DFT results

formula, space group, theory, formation energy [eV per atom]
ordered CuIn0.5Al1.5, Fmm2, DFT-PBEsol, -0.1
ordered In0.8Al0.1Ga0.1As, Pm, PET-MAD-S 1.6 (machine-learned potential), -0.4